Simulation summary

1. amorphous Ga2O3, Ga atom (bonded to 4 O; to 5 O without the defect; 2.08 Å from the defect) at an O vacancy (charge +2; the missing O was bonded to 4 Ga; nearest metals Ga at 2.1 Å, Ga at 2.1 Å, Ga at 2.3 Å, Ga at 2.4 Å and Ga at 3.1 Å): LAK on r2SCAN geometries (remark: such values missed their lab check; a learned potential made the glass) quadrupole coupling C_Q of ⁷¹Ga -18.6 MHz
2. rutile SnO2 (P42/mnm), Ir on Sn's site, in its lowest form at each charge: DD-r2SCAN (remark: not checked against measurements) transition level above valence band (+2/+1) 0.56 eV, pressure coefficient of the transition level's height above the valence band (+2/+1) -1 meV/GPa, pressure coefficient of the transition level's depth below the conduction band (+2/+1) 55 meV/GPa
3. m-ZrO2 (-111) slab in vacuum (P21/c, 6 cation layers), bare, doped with 1 Ca for Zr and 1 O vacancy per 44 Å² cell, dopants in the second cation layer: LDA on r2SCAN+rVV10 geometries (remark: not checked against measurements; includes a move of the O vacancy to the surface) solution energy (taking up rock-salt CaO and giving off monoclinic ZrO2) 0.357 eV per Ca, change on doping in the vacuum-level step (face near the dopants minus far face) -0.63 eV
4. GaSb (F-43m) with Te on 6.25% of the Sb sites (1.1×10²¹ cm⁻³), periodic array of neutral dopants, at the undoped r2SCAN+rVV10 lattice, no spin-orbit coupling: TASK on r2SCAN geometries (remark: not checked against measurements) shift of the valence band edge on doping (aligned at the host's cores) -0.136 eV, spectral weight kept by the valence band edge 98 %, share of the valence band edge on Te 3.4 %, shift of the conduction band edge on doping (aligned at the host's cores) -0.163 eV, spectral weight kept by the conduction band edge 98 %, share of the conduction band edge on Te 3.0 %
5. LiF(100), ligand transfer F* + SiHCl(CH3)2 → Cl* + SiHF(CH3)2, which hands Cl to a top Li atom (originally bonded to 5 F), 1.18 nm² cell: r2SCAN+rVV10 zero-point correction to the adsorption energy before reaction 0 eV
6. ordered Hf0.5Zr0.5O2 (No. 7), zirconium-site lanthanum complexed with oxygen-site fluorine, polar orthorhombic phase, Hf and Zr in alternate (001) planes, charge +1, spin 1/2, on the O site with 2 Hf and 1 Zr at a mean 2.11 Å, about C1 symmetry: DD-PBE0 on HSE06 geometries (remark: a lower, rearranged state exists) net spin on all the F atoms 0.00 electrons, net spin on all the Hf atoms 0.00 electrons, net spin on all the La atoms 0.03 electrons, net spin on all the O atoms 0.99 electrons, net spin on all the Zr atoms -0.02 electrons
7. amorphous In-Ga-Zn oxide (In:Ga:Zn = 3:2:1), Ga atom (neighbours O at 1.83, 1.85, 1.87 and 1.90 Å; nearest metal In at 3.11 Å; 2.25 Å from the defect) at interstitial H (charge +1; as a hydroxyl; nearest metals Ga at 2.2 Å, Ga at 2.4 Å, Zn at 2.5 Å, In at 3.0 Å and In at 3.0 Å): r2SCAN ΔSCF (remark: not checked against measurements; a learned potential made the glass; without the cell's charged background, about 0.2 eV higher per unit of positive charge) core-level Ga 2p binding-energy shift (relative to its element's mean in the defect-free film) 0.64 eV
8. AlCl3(a) → AlCl2(a) + Cl(a) on the Rh(100) facet: harmonic transition-state theory on rev-vdW-DF2 (remark: this method missed its lab check on barriers; it probably has a faster way to split) log10 of the forward rate constant in s⁻¹ (200 °C) 11.9, log10 of the forward rate constant in s⁻¹ (300 °C) 12.1, log10 of the forward rate constant in s⁻¹ (400 °C) 12.2, log10 of the backward rate constant in s⁻¹ (300 °C, per site at unit coverages) 7.8, log10 of the reaction probability per collision from the gas (300 °C) 0.0
9. TaC (Fm-3m), Cr migration by the interstitial mechanism: r2SCAN Bader charge of Cr (in the lowest state) 0.74 e, magnetic moment of Cr (in the lowest state) 0.85 μB, relaxation volume (in the lowest state) 18.5 Å³, shortest Cr-C distance (in the lowest state) 1.92 Å, shortest Cr-Ta distance (in the lowest state) 2.32 Å
10. amorphous In-Zn-O with In:Zn = 2:1, O atom (neighbours Zn at 1.92 Å (which has 4 O), In at 2.07 Å (6 O), In at 2.09 Å (5 O)), defect-free, quenched sample 4: r2SCAN ΔSCF (remark: not checked against measurements; a learned potential made the glass) core-level O 1s binding-energy shift (relative to its element's mean in the defect-free film) -0.58 eV
11. ferroelectric Pca2_1 Hf0.5Zr0.5O2(001) film sandwiched between O-terminated RuO2(100) electrodes under short-circuit conditions, 8 cation planes thick, ordered alloy, rutile RuO2 strained to fit the film, abrupt single-domain model, polarization counted from cubic fluorite, with 1 O removed for each outermost cation at its top interface, polarized away from the top interface: spin-polarized r2SCAN+rVV10 on geometries relaxed without spin (remark: the same calculation in HSE06 missed its lab check; an electrode reconstructed; sensitive to spin) electron barrier (interface that the polarization points away from) 2.13 eV, electron barrier (interface that the polarization points toward) 1.68 eV, hole barrier (interface that the polarization points away from) 2.47 eV, hole barrier (interface that the polarization points toward) 2.92 eV
12. amorphous In-Ga-Zn oxide (In:Ga:Zn = 1:4:1), O atom (of a hydroxyl; neighbours Ga at 2.08 Å (which has 5 O), In at 2.18 Å (5 O), In at 2.38 Å (6 O); H at 0.989 Å; 0.99 Å from the defect) at interstitial H (charge +1; as a hydroxyl; nearest metals Ga at 2.4 Å, Zn at 2.5 Å, In at 2.6 Å, In at 2.8 Å and Zn at 3.4 Å): r2SCAN (remark: not checked against measurements; a learned potential made the glass; without the cell's charged background, about 0.2 eV higher per unit of positive charge; with the core hole its sign may differ) initial-state O 1s binding-energy shift (relative to its element's mean in the defect-free film) 1.22 eV, initial-state O 1s binding-energy shift (relative to the same atom without the defect) 1.77 eV
13. α-AlF3(01-12) at its fivefold site, ligand transfer F* + Ga(NMe2)3 → NMe2* + GaF(NMe2)2, which hands NMe2 to a top Al atom (originally bonded to 5 F), 1.92 nm² cell: HSE06-D3(BJ)//r2SCAN+rVV10 (remark: r2SCAN+rVV10 missed its lab check on barriers; a higher saddle may lie on the way; a lower path may exist; the saddle may be that of another motion) activation barrier (from the adsorbed state) 1.75 eV, transition-state energy (relative to the separated reactants) -1.40 eV, reverse barrier (from the adsorbed products) 0.77 eV
14. reaction iPr-amd* → CH3CH(CH2)NC(CH3)NCH(CH3)CH3* + H* on Ni/Si-terminated NiSi(010) (axes b < a < c), iPr-amd: N,N'-diisopropylacetamidinate: rev-vdW-DF2 C-H distance in the transition state (breaking bond) 1.67 Å, magnitude of the transition state's imaginary frequency (rigid slab) 893 cm-1, net Bader charge on the adsorbate in the transition state -1.07 e, zero-point correction to the forward barrier -0.15 eV
15. amorphous SiO2 with 4.1 OH per nm², band of the Si-O stretch of O bonded to Hf and Si (one mode per cell) at the reacting site before the step O-H* + O-Hf(OH)3* → (O)2Hf(OH)2* + H2O (earlier: HfCl4 binds at O-H and loses Cl as HCl, then H2O replaces the grafted group's Cl with OH, releasing HCl (three times)), 1.5 nm² cell: PBEsol (remark: not checked against measurements; one small patch, and a learned potential made the glass; rough, from few k-points) infrared intensity (per cell, summed over both in-plane directions) 490 km/mol
16. an O vacancy with added NH near the interface of SiO2 on relaxed Si0.25Ge0.75(001), 0.0 Å into the amorphous SiO2 from interface 1: HSE06 (remark: one site in one model; the passivant doesn't stay bonded at the defect; its rebonding leaves an atom further out short of a bond; this method missed its lab check) isotropic Si-29 hyperfine coupling of the atom with the most spin (charge state -1) -234.3 MHz
17. B diffusion along the Σ5 (310)[001] symmetric tilt grain boundary in bcc Mo: r2SCAN (remark: this method missed its lab check) energy of the substitutional B above the most stable state of B there 2.11 eV, energy of the interstitial B above the most stable state of B there 0.00 eV
18. Ge-substituted AlAs (F-43m, 1.56% Ge occupancy on the Al site, 3.4×10²⁰ cm⁻³), periodic array of neutral dopants, at the undoped r2SCAN lattice, no spin-orbit coupling: LAK on r2SCAN geometries (remark: not checked against measurements; other states lie between the host-like edges) calculated change in the band gap on doping (between the host-like band edges) -0.006 eV
19. reaction between H2O2 and Sc(OH)2(NHScF(OH)(H2O))(H2O) in water yielding ScF(OH)(OOH)(H2O) and Sc(OH)2(NH2)(H2O), undissociated molecules at 1 mol/L in pure water, no explicit solvent: PBE0-D3(BJ)/SMD//B3LYP-D4 (remark: checked against only a few measurements) Gibbs energy of reaction at 25 °C -55.6 kJ/mol
20. ZrO2 (polar orthorhombic Pca2₁) doped with Zn on 3.12% of the cation sublattice and charge-balanced by vacancies on 1.56% of O sites, (111) film at 0% biaxial strain, one quasi-random Zr31ZnO63 cell, uniform polarization reversal with oxygen crossing the cation planes, through Pbcm: r2SCAN+rVV10 volume per cation site (at the transition state) 33.38 Å³, calculated band gap (at the transition state) 3.68 eV
21. otherwise H-covered Si(110), band of the umbrella of GeH3 bonded to Si (2 modes per cell) at the reacting site after the step Ge2H6(g) → GeH3* + GeH3* (at two top atoms that face each other across a trough (bare Si and bare Si)), 1.3 nm² cell: r2SCAN+rVV10 (remark: not checked against measurements; the product may have lower forms) infrared intensity (per cell, field normal to the surface) 140 km/mol
22. amorphous oxide with a metal composition of In:Ga:Zn = 1:1:4, Zn atom (with a share of the trapped electrons; neighbours O at 1.86 and 2.01 Å; H at 2.00 Å; nearest metal In at 2.57 Å; 2.0 Å from the defect) at an O vacancy holding one H (charge -1; as H on metal; the missing O was bonded to 1 In and 3 Zn; nearest metals Zn at 1.7 Å, Zn at 1.9 Å, Zn at 2.0 Å, In at 2.4 Å and Zn at 3.6 Å): LAK ΔSCF on r2SCAN geometries (remark: not checked against measurements; a learned potential made the glass; it may ionize in a larger cell; metals trap two of the electrons, and in HSE06 such forms are almost never as stable as charge +1; includes a lasting rearrangement of the glass; without the cell's charged background, about 0.2 eV higher per unit of positive charge) core-level Zn 2p binding-energy shift (relative to its element's mean in the defect-free film) 0.09 eV
23. an Al vacancy near the interface of pseudomorphic Al0.5Ga0.5N on GaN(0001), 4.1 Å into the Al0.5Ga0.5N from interface 1, the Ga face, (0001), of GaN against Al0.5Ga0.5N, at a site bonded to 4 N: HSE06 (remark: one site in one model; the defect moves or rebonds away from this site; not converged with the cell's size; this method missed its lab check) transition level above valence band of Al0.5Ga0.5N (+3/0) 1.13 eV, transition level below conduction band of Al0.5Ga0.5N (+3/0) 3.01 eV
24. gas-phase oxidative-addition pathway from CoCl2 + N2H4 to Co(NH2)2Cl2: PBE0-D3(BJ)//ωB97X-D3(BJ) (remark: the same calculation in ωB97M-V missed its lab check on transition metals' reaction enthalpies; a ground state's spin is unsure) reaction enthalpy at 298 K 24.4 kJ/mol
25. an O vacancy near the interface of orthorhombic HfO2(100) on amorphous SiO2, 0.3 Å into the orthorhombic HfO2 from interface 1, at a site bonded to 2 Hf + 1 Si, Fermi level at the VBM of orthorhombic HfO2, against O2 molecules: HISS (remark: one site in one model; includes a wider rearrangement of the stack; not checked against measurements) formation energy (charge +1) 2.33 eV
26. the reaction SiHF2* → SiF2* + H* on Si-terminated ZrSi2(021) (axes c < a < b): RPBE//rev-vdW-DF2 activation barrier from the adsorbed reactant 0.72 eV
27. reaction Si3H8* → SiH3SiH2* + SiH3* on Co/Si-terminated CoSi(100) precovered with 3.2 Me-amd per nm², 1.56 nm² cell, Me-amd: N,N'-dimethylacetamidinate: harmonic transition-state theory on r2SCAN+rVV10//rev-vdW-DF2 (remark: the same calculation in rev-vdW-DF2 missed its lab check on clean surfaces' barriers; the layer has a lower arrangement that the search missed; the barrier may be far too high, as the path may not begin at the reactant's lowest pose; the barrier may be too low, as DFT didn't follow the whole path; the slab's lower magnetic state isn't used) log10 of the backward rate constant in s⁻¹ (300 °C, per site at unit coverages) -6.9, log10 of the reaction probability per collision from the gas (300 °C, if the layer doesn't block it) -11.0
28. Ni2Al3 (P-3m1), N trapped at a vacancy of Ni: r2SCAN+rVV10 on rescaled r2SCAN geometries (remark: not checked against measurements; the lowest interstitial has a host atom off its site, which may take a high barrier to reach; in the undisturbed crystal it would dissolve less, bind to vacancies more strongly and perhaps move faster) log10 of the vacancies per host atom needed to trap half of the N (100 °C) -16.3, log10 of the vacancies per host atom needed to trap half of the N (400 °C) -8.8, log10 of the vacancies per host atom needed to trap half of the N (800 °C) -5.3
29. amorphous Ga-Zn oxide (Ga:Zn = 1:1), O atom (neighbours Ga at 1.84 Å (which has 4 O), Ga at 1.86 Å (4 O), Ga at 1.94 Å (3 O); 3.18 Å from the defect) at an O vacancy (charge 0; the missing O was bonded to 2 Ga and 1 Zn; nearest metals Zn at 1.6 Å, Ga at 1.6 Å, Ga at 2.7 Å, Zn at 3.7 Å and Ga at 3.7 Å), 1 eV broadening, energy scale calibrated to ZnO's measured peak: r2SCAN with half a core hole (remark: such values missed their lab check; a learned potential made the glass) onset of the O K-edge absorption (where the cross-section reaches 0.25 Mb) 532.85 eV, centroid of the O K-edge absorption (over 528 to 548 eV) 539.46 eV, peak energy of the O K-edge absorption (1st of 2 peaks) 537.8 eV, peak energy of the O K-edge absorption (2nd of 2 peaks) 545.2 eV
30. amorphous In-Ga-O with In:Ga = 2:1, O atom (bonded to 2 In and 2 Ga; to 1 In and 2 Ga without the defect; 3.20 Å from the defect) at an O vacancy (charge 0; the missing O was bonded to 2 In and 2 Ga; nearest metals In at 1.8 Å, Ga at 1.8 Å, In at 2.1 Å, Ga at 2.3 Å and Ga at 3.7 Å): LAK on r2SCAN geometries (remark: such values missed their lab check; a learned potential made the glass) quadrupole coupling C_Q of ¹⁷O 1.89 MHz
31. clean In0.5Ga0.5As(110) surface after uptake of 1.4 Cl atoms/nm², 1.46 nm² cell: r2SCAN+rVV10 (remark: a rebuilt layer, which a real surface needn't reach; from a provisional projection; the alloy is an ordered stand-in) mean ICOHP of the intact back bonds to As before the modification (surface Ga bonded to 1 Cl of the added atoms) -5.12 eV, mean ICOHP of the intact back bonds to As after the modification (surface Ga bonded to 1 Cl of the added atoms) -4.79 eV
32. amorphous oxide with a metal composition of In:Ga:Zn = 10:1:1, Ga atom (bonded to 4 O; 2.84 Å from the defect) at an O vacancy holding one H (charge +1; as H on metal; the missing O was bonded to 2 In and 1 Ga; nearest metals In at 1.8 Å, In at 2.2 Å, Ga at 2.8 Å, In at 3.2 Å and In at 3.6 Å): LAK on r2SCAN geometries (remark: such values missed their lab check; a learned potential made the glass) quadrupole coupling C_Q of ⁷¹Ga 19.4 MHz